Calculated properties

At the r2SCAN meta-GGA level, K3Ta4O12 in Im-3m shows a bulk modulus of 209 GPa. According to r2SCAN meta-GGA, a (110) slab of cubic W3Re intermetallic in Fm-3m has a work function of 4.94 eV.